{"formula": "Li3N", "sg": "P6/mmm", "xc": "r2SCAN", "remark": "has imaginary modes; without LO-TO splitting", "highest-frequency Γ mode without LO–TO splitting [1/cm]": 681}
{"formula": "BaAgAuS2", "sg": "Cmme", "xc": "r2SCAN", "vibrational free energy at 50 K [meV per atom]": 21, "vibrational free energy at 100 K [meV per atom]": 13, "vibrational free energy at 200 K [meV per atom]": -17, "vibrational free energy at 298 K [meV per atom]": -58, "vibrational free energy at 600 K [meV per atom]": -227, "vibrational free energy at 1000 K [meV per atom]": -512}